First-principles data

compound & symmetry & functional & bulk modulus B [GPa] \\
\hline
NiCu$_{2}$Al & F-43m & PBEsol & 169 \\